transition-state theory on rev-vdW-DF2//r2SCAN+rVV10 predicts that (cyclopentadienyl)trimethoxohafnium adsorbed on a full inhibitor layer of aniline (bound by aniline → C6H6N* + ½ H2; 2.0 per nm²) on W (110), bare (1.48 nm² cell, gas at 10 Pa) (remark: not checked against measurements; with estimated vibrations) has a log10 of the equilibrium fractional coverage by the intact molecule at 250 °C, ignoring reactions of -6.5.
LAK on r2SCAN geometries gives an In atom (bonded to 6 O at 2.07 to 2.33 Å) in amorphous-phase In<sub>2</sub>O<sub>3</sub> (defect-free, quenched sample 4) (remark: such values missed their lab check, which had only other elements; a learned potential made the glass) a quadrupole coupling constant C_Q of ¹¹⁵In of -203 MHz.